At the PBE+D3(BJ) level, K2MgH2F2 in I4/mmm shows an elastic constant C33 of 53.48 GPa, an elastic constant C44 of 15.58 GPa, a Poisson's ratio (Hill average) of 0.238, a longitudinal speed of sound in a polycrystal of 5.485 km/s, a transverse speed of sound in a polycrystal of 3.214 km/s and an elastic Debye temperature of 423.3 K. At the optB88-vdW level, TiPtSe4 in P-3m1 shows an elastic constant C33 of 35.14 GPa, an elastic constant C44 of 15.31 GPa and a Poisson's ratio (Hill average) of 0.254. According to LDA, InGaAl4P6 in P3m1 has an elastic constant C33 of 169.1 GPa, an elastic constant C44 of 40.96 GPa and a highest zone-centre vibration of the computed cell of 480.7 cm⁻¹. According to PBEsol, GaAlS3 in R3c has an elastic constant C33 of 170.9 GPa, an elastic constant C44 of 36.95 GPa, a Poisson's ratio (Hill average) of 0.303, a longitudinal speed of sound in a polycrystal of 6.588 km/s, a transverse speed of sound in a polycrystal of 3.501 km/s and an elastic Debye temperature of 448.6 K. According to LDA, Al2NP in R3m has an elastic constant C33 of 281.4 GPa, an elastic constant C44 of 51.09 GPa, a Poisson's ratio (Hill average) of 0.313 and a Vickers hardness (empirical estimate) of 7.590 GPa. At the PBEsol level, InAu2Bi in P-6m2 shows an elastic constant C33 of 150.1 GPa, an elastic constant C44 of 26.13 GPa and a Poisson's ratio (Hill average) of 0.405. At the PBEsol level, AlSnN2Br in I-4m2 shows an elastic constant C33 of 251.1 GPa, an elastic constant C44 of 60.30 GPa, a Poisson's ratio (Hill average) of 0.278, a longitudinal speed of sound in a polycrystal of 6.114 km/s, a transverse speed of sound in a polycrystal of 3.391 km/s and an elastic Debye temperature of 451.2 K. According to LDA, Sn2SSeTe2 in P3m1 has an elastic constant C33 of 36.33 GPa, an elastic constant C44 of 8.33 GPa and a Poisson's ratio (Hill average) of 0.340. According to PBEsol, InGaSbBi in R3m has an elastic constant C33 of 77.98 GPa and an elastic constant C44 of 17.93 GPa. At the PBE+D3 level, Ge2CO2 in I-4m2 shows an elastic constant C33 of 36.33 GPa, an elastic constant C44 of 28.55 GPa and a Poisson's ratio (Hill average) of 0.178. At the PBE level, MgZnSn2O6 in R3 shows an elastic constant C33 of 206.0 GPa, an elastic constant C44 of 42.70 GPa, a Poisson's ratio (Hill average) of 0.320, a longitudinal speed of sound in a polycrystal of 6.064 km/s, a transverse speed of sound in a polycrystal of 3.121 km/s and an elastic Debye temperature of 456.8 K. At the PBEsol level, In2GaAlO6 in R3 shows an elastic constant C33 of 245.2 GPa, an elastic constant C44 of 77.21 GPa, a highest zone-centre vibration of the computed cell of 652.8 cm⁻¹, an energy of mixing from In3AlO6 and Ga3AlO6 in the R3 structure of 7.330 meV/atom, a Poisson's ratio (Hill average) of 0.291 and a longitudinal speed of sound in a polycrystal of 6.681 km/s. At the PBE level, CaEu in P-6m2 shows an elastic constant C33 of 35.28 GPa, an elastic constant C44 of 7.65 GPa, a largest spin moment on one atom of 7.124 μB, a Poisson's ratio (Hill average) of 0.270, a longitudinal speed of sound in a polycrystal of 2.625 km/s and a transverse speed of sound in a polycrystal of 1.474 km/s.